Calculations on holes in BaCa2BiAs in P4mm with HSE06 with spin–orbit coupling yield a Seebeck coefficient α for a doping density of 1e+18/cm³ at room temperature of 509 uV/K, a Seebeck coefficient α for a doping density of 1e+19/cm³ at room temperature of 313 uV/K, a Seebeck coefficient α for a doping density of 1e+20/cm³ at room temperature of 136 uV/K and a Seebeck coefficient α for a doping density of 1e+21/cm³ at room temperature of 49 uV/K.

Calculations on holes in the valence band of BiCuLa2S5 in Pnma, No. 62 with r2SCAN with spin–orbit coupling (remark: The undoped crystal's own electrons and holes change the coefficient by 10 μV/K or more up to 10¹⁸ per cm³ at 900 K, and the second set's often at heavier doping and lower temperature too. Those values hang on the gap, and on giving electrons and holes the same relaxation time. r2SCAN usually makes a gap too narrow. HSE06 gives these bands a gap of 1.56 eV) yield a Seebeck coefficient α for a doping density of 1e+18/cm³ at room temperature of 550 uV/K, a Seebeck coefficient α for a doping density of 1e+19/cm³ at room temperature of 356 uV/K, a Seebeck coefficient α for a doping density of 1e+20/cm³ at room temperature of 194 uV/K and a Seebeck coefficient α for a doping density of 1e+21/cm³ at room temperature of 110 uV/K.

Calculations on electron carriers in CuO4V in Imma, No. 74 with HSE06 with spin–orbit coupling yield a Seebeck coefficient α for a doping density of 1e+18/cm³ at room temperature of -755 uV/K, a Seebeck coefficient α for a doping density of 1e+19/cm³ at room temperature of -557 uV/K, a Seebeck coefficient α for a doping density of 1e+20/cm³ at room temperature of -358 uV/K and a Seebeck coefficient α for a doping density of 1e+21/cm³ at room temperature of -158 uV/K.

Calculations on holes in MgAu2F8 in P21/c with r2SCAN with spin–orbit coupling (remark: The holes are so heavy that they may hop rather than move in bands, which the calculation assumes) yield a Seebeck coefficient α for a doping density of 1e+18/cm³ at room temperature of 811 uV/K, a Seebeck coefficient α for a doping density of 1e+19/cm³ at room temperature of 612 uV/K, a Seebeck coefficient α for a doping density of 1e+20/cm³ at room temperature of 414 uV/K and a Seebeck coefficient α for a doping density of 1e+21/cm³ at room temperature of 216 uV/K.

Calculations on holes in the valence band of Ba3O9Te2 in P6_3/mmc, No. 194 with HSE06 with spin–orbit coupling yield a Seebeck coefficient α for a doping density of 1e+18/cm³ at room temperature of 648 uV/K, a Seebeck coefficient α for a doping density of 1e+19/cm³ at room temperature of 451 uV/K, a Seebeck coefficient α for a doping density of 1e+20/cm³ at room temperature of 266 uV/K and a Seebeck coefficient α for a doping density of 1e+21/cm³ at room temperature of 114 uV/K.

With HSE06 with spin–orbit coupling, we obtain for holes in MgZn3O4 in Pmn21 a Seebeck coefficient α for a doping density of 1e+18/cm³ at room temperature of 688 uV/K, a Seebeck coefficient α for a doping density of 1e+19/cm³ at room temperature of 490 uV/K, a Seebeck coefficient α for a doping density of 1e+20/cm³ at room temperature of 296 uV/K and a Seebeck coefficient α for a doping density of 1e+21/cm³ at room temperature of 127 uV/K.

With HSE06 with spin–orbit coupling, we obtain for holes in the valence band of LaO12Sr3Ta3 in R3m, No. 160 a Seebeck coefficient α for a doping density of 1e+18/cm³ at room temperature of 645 uV/K, a Seebeck coefficient α for a doping density of 1e+19/cm³ at room temperature of 448 uV/K, a Seebeck coefficient α for a doping density of 1e+20/cm³ at room temperature of 265 uV/K and a Seebeck coefficient α for a doping density of 1e+21/cm³ at room temperature of 125 uV/K.

Calculations on holes in Ba3YB9O18 in P63/m with r2SCAN with spin–orbit coupling (remark: The holes are so heavy that they may hop rather than move in bands, which the calculation assumes) yield a Seebeck coefficient α for a doping density of 1e+18/cm³ at room temperature of 715 uV/K, a Seebeck coefficient α for a doping density of 1e+19/cm³ at room temperature of 516 uV/K, a Seebeck coefficient α for a doping density of 1e+20/cm³ at room temperature of 318 uV/K and a Seebeck coefficient α for a doping density of 1e+21/cm³ at room temperature of 122 uV/K.

With r2SCAN with spin–orbit coupling, we obtain for holes in the valence band of CdI2-type magnesium iodide a Seebeck coefficient α for a doping density of 1e+18/cm³ at room temperature of 561 uV/K, a Seebeck coefficient α for a doping density of 1e+19/cm³ at room temperature of 366 uV/K, a Seebeck coefficient α for a doping density of 1e+20/cm³ at room temperature of 190 uV/K and a Seebeck coefficient α for a doping density of 1e+21/cm³ at room temperature of 64 uV/K.

With r2SCAN with spin–orbit coupling, we obtain for electron carriers in F6In2Si in Fmmm, No. 69 a Seebeck coefficient α for a doping density of 1e+18/cm³ at room temperature of -521 uV/K, a Seebeck coefficient α for a doping density of 1e+19/cm³ at room temperature of -325 uV/K, a Seebeck coefficient α for a doping density of 1e+20/cm³ at room temperature of -147 uV/K and a Seebeck coefficient α for a doping density of 1e+21/cm³ at room temperature of -39 uV/K.

With HSE06 with spin–orbit coupling, we obtain for electron carriers in F2OSn2 in C2/m, No. 12 a Seebeck coefficient α for a doping density of 1e+18/cm³ at room temperature of -475 uV/K, a Seebeck coefficient α for a doping density of 1e+19/cm³ at room temperature of -280 uV/K, a Seebeck coefficient α for a doping density of 1e+20/cm³ at room temperature of -118 uV/K and a Seebeck coefficient α for a doping density of 1e+21/cm³ at room temperature of -55 uV/K.

Calculations on holes in the valence band of Al2CNOSc in R-3m, No. 166 with HSE06 with spin–orbit coupling yield a Seebeck coefficient α for a doping density of 1e+18/cm³ at room temperature of 517 uV/K, a Seebeck coefficient α for a doping density of 1e+19/cm³ at room temperature of 319 uV/K, a Seebeck coefficient α for a doping density of 1e+20/cm³ at room temperature of 126 uV/K and a Seebeck coefficient α for a doping density of 1e+21/cm³ at room temperature of 15 uV/K.

With HSE06 with spin–orbit coupling, we obtain for electron carriers in O5SiSnSr in C2/c, No. 15 a Seebeck coefficient α for a doping density of 1e+18/cm³ at room temperature of -384 uV/K, a Seebeck coefficient α for a doping density of 1e+19/cm³ at room temperature of -195 uV/K and a Seebeck coefficient α for a doping density of 1e+20/cm³ at room temperature of -59 uV/K.

With HSE06 with spin–orbit coupling, we obtain for electrons in Na5CuO2S in P4/mmm a Seebeck coefficient α for a doping density of 1e+18/cm³ at room temperature of -421 uV/K, a Seebeck coefficient α for a doping density of 1e+19/cm³ at room temperature of -229 uV/K, a Seebeck coefficient α for a doping density of 1e+20/cm³ at room temperature of -80 uV/K and a Seebeck coefficient α for a doping density of 1e+21/cm³ at room temperature of -49 uV/K.

With r2SCAN with spin–orbit coupling, we obtain for electron carriers in silver indium telluride (AgInTe2) in Pna2_1, No. 33 (remark: The undoped crystal's own electrons and holes change the coefficient by 10 μV/K or more up to 10¹⁸ per cm³ at 900 K, and the second set's often at heavier doping and lower temperature too. Those values hang on the gap, and on giving electrons and holes the same relaxation time. r2SCAN usually makes a gap too narrow. HSE06 gives these bands a gap of 0.85 eV) a Seebeck coefficient α for a doping density of 1e+18/cm³ at room temperature of -164 uV/K and a Seebeck coefficient α for a doping density of 1e+19/cm³ at room temperature of -54 uV/K.

Calculations on electron carriers in BeCu2SiTe4 in I-42m, No. 121 with HSE06 with spin–orbit coupling yield a Seebeck coefficient α for a doping density of 1e+18/cm³ at room temperature of -388 uV/K, a Seebeck coefficient α for a doping density of 1e+19/cm³ at room temperature of -200 uV/K, a Seebeck coefficient α for a doping density of 1e+20/cm³ at room temperature of -67 uV/K and a Seebeck coefficient α for a doping density of 1e+21/cm³ at room temperature of -42 uV/K.

With HSE06 with spin–orbit coupling, we obtain for holes in the valence band of O3Sn2Sr in Pcca, No. 54 a Seebeck coefficient α for a doping density of 1e+18/cm³ at room temperature of 570 uV/K, a Seebeck coefficient α for a doping density of 1e+19/cm³ at room temperature of 374 uV/K, a Seebeck coefficient α for a doping density of 1e+20/cm³ at room temperature of 192 uV/K and a Seebeck coefficient α for a doping density of 1e+21/cm³ at room temperature of 87 uV/K.

With r2SCAN with spin–orbit coupling, we obtain for electrons in BaAuScSe3 in P21/m (remark: The undoped crystal's own electrons and holes change the coefficient by 10 μV/K or more up to 10¹⁹ per cm³ at 600 K and up to 10¹⁹ at 900 K, and the second set's often at heavier doping and lower temperature too. Those values hang on the gap, and on giving electrons and holes the same relaxation time. r2SCAN usually makes a gap too narrow. HSE06 gives these bands a gap of 0.87 eV) a Seebeck coefficient α for a doping density of 1e+18/cm³ at room temperature of -467 uV/K, a Seebeck coefficient α for a doping density of 1e+19/cm³ at room temperature of -274 uV/K, a Seebeck coefficient α for a doping density of 1e+20/cm³ at room temperature of -99 uV/K and a Seebeck coefficient α for a doping density of 1e+21/cm³ at room temperature of -20 uV/K.

Calculations on holes in the valence band of AlNb3O24P6 in R3, No. 146 with HSE06 with spin–orbit coupling (remark: The holes are so heavy that they may hop rather than move in bands, which the calculation assumes) yield a Seebeck coefficient α for a doping density of 1e+18/cm³ at room temperature of 720 uV/K, a Seebeck coefficient α for a doping density of 1e+19/cm³ at room temperature of 522 uV/K, a Seebeck coefficient α for a doping density of 1e+20/cm³ at room temperature of 328 uV/K and a Seebeck coefficient α for a doping density of 1e+21/cm³ at room temperature of 155 uV/K.

Calculations on electron carriers in BBaF6In in P1, No. 1 with HSE06 with spin–orbit coupling yield a Seebeck coefficient α for a doping density of 1e+18/cm³ at room temperature of -470 uV/K, a Seebeck coefficient α for a doping density of 1e+19/cm³ at room temperature of -275 uV/K, a Seebeck coefficient α for a doping density of 1e+20/cm³ at room temperature of -107 uV/K and a Seebeck coefficient α for a doping density of 1e+21/cm³ at room temperature of -39 uV/K.

Calculations on holes in the valence band of CdCu2S2Se2Si in Fmm2, No. 42 with r2SCAN with spin–orbit coupling (remark: The undoped crystal's own electrons and holes change the coefficient by 10 μV/K or more up to 10¹⁸ per cm³ at 900 K, and the second set's often at heavier doping and lower temperature too. Those values hang on the gap, and on giving electrons and holes the same relaxation time. r2SCAN usually makes a gap too narrow. HSE06 gives these bands a gap of 1.86 eV) yield a Seebeck coefficient α for a doping density of 1e+18/cm³ at room temperature of 607 uV/K, a Seebeck coefficient α for a doping density of 1e+19/cm³ at room temperature of 412 uV/K, a Seebeck coefficient α for a doping density of 1e+20/cm³ at room temperature of 235 uV/K and a Seebeck coefficient α for a doping density of 1e+21/cm³ at room temperature of 116 uV/K.

With r2SCAN with spin–orbit coupling, we obtain for holes in the valence band of ordered Cs2K0.5Li0.5GaF6 in R-3m, No. 166 (remark: The holes are so heavy that they may hop rather than move in bands, which the calculation assumes) a Seebeck coefficient α for a doping density of 1e+18/cm³ at room temperature of 811 uV/K, a Seebeck coefficient α for a doping density of 1e+19/cm³ at room temperature of 612 uV/K, a Seebeck coefficient α for a doping density of 1e+20/cm³ at room temperature of 414 uV/K and a Seebeck coefficient α for a doping density of 1e+21/cm³ at room temperature of 217 uV/K.

Calculations on holes in the valence band of NbP2S8 in Cmce, No. 64 with r2SCAN with spin–orbit coupling (remark: The undoped crystal's own electrons and holes change the coefficient by 10 μV/K or more up to 10¹⁸ per cm³ at 900 K, and the second set's often at heavier doping and lower temperature too. Those values hang on the gap, and on giving electrons and holes the same relaxation time. r2SCAN usually makes a gap too narrow. HSE06 gives these bands a gap of 2.25 eV; The holes are so heavy that they may hop rather than move in bands, which the calculation assumes) yield a Seebeck coefficient α for a doping density of 1e+18/cm³ at room temperature of 708 uV/K, a Seebeck coefficient α for a doping density of 1e+19/cm³ at room temperature of 509 uV/K, a Seebeck coefficient α for a doping density of 1e+20/cm³ at room temperature of 309 uV/K and a Seebeck coefficient α for a doping density of 1e+21/cm³ at room temperature of 92 uV/K.

Calculations on holes in CuGaSnSe4 in I-4 with r2SCAN with spin–orbit coupling (remark: The undoped crystal's own electrons and holes change the coefficient by 10 μV/K or more up to 10¹⁹ per cm³ at 900 K, and the second set's often at heavier doping and lower temperature too. Those values hang on the gap, and on giving electrons and holes the same relaxation time. r2SCAN usually makes a gap too narrow. HSE06 gives these bands a gap of 1.31 eV) yield a Seebeck coefficient α for a doping density of 1e+18/cm³ at room temperature of 560 uV/K, a Seebeck coefficient α for a doping density of 1e+19/cm³ at room temperature of 364 uV/K, a Seebeck coefficient α for a doping density of 1e+20/cm³ at room temperature of 188 uV/K and a Seebeck coefficient α for a doping density of 1e+21/cm³ at room temperature of 78 uV/K.